Simulation summary

Compound & Symmetry & Method & Optical permittivity ε_opt \\
\hline
perovskite samarium scandate & - & revPBE+D3 & 4.81 \\
thenardite (sodium sulphate) & Fddd & HSE06+D3 & 2.16 \\